Q: What does GGA-PBEsol give for GaPbO3 in P-31m (at the lattice parameters of AlPbO3) (remark: without LO-TO splitting)?
A: The top optical phonon is 680 cm⁻¹.

Q: What does HSE06 give for InPd in P63/mmc (at the lattice parameters of InCu) (remark: without LO-TO splitting)?
A: The top optical phonon is 349 cm⁻¹.

Task: estimate the GFN1-xTB (tight binding) result for In3BP4 in Pmm2 (remark: without LO-TO splitting).
Answer: top optical phonon 612 cm⁻¹

Task: estimate the r²SCAN result for magnesium carbodiimide in P63/mmc (+6.75% [1-100]/[0001] shear strain) (remark: without LO-TO splitting).
Answer: top optical phonon 2282 cm⁻¹

Task: estimate the GGA-PBEsol result for LaTeCl in P4/nmm (remark: without LO-TO splitting).
Answer: top optical phonon 236 cm⁻¹

Q: What does GGA-PBEsol give for t-hafnium(IV) oxide (+3% uniaxial deformation along [001]) (remark: without LO-TO splitting)?
A: The top optical phonon is 679 cm⁻¹.
Experiment gives unstrained HfO2 (monoclinic, P21/c) a highest zone-centre phonon of 774 cm⁻¹ (highest Raman-active mode, Raman spectroscopy).

Task: estimate the GGA-PBEsol result for Y2SSeH2 in P-3m1 (remark: without LO-TO splitting).
Answer: top optical phonon 1175 cm⁻¹

Task: estimate the r²SCAN result for Na2Li2TiO4 in C2/m (remark: without LO-TO splitting).
Answer: top optical phonon 655 cm⁻¹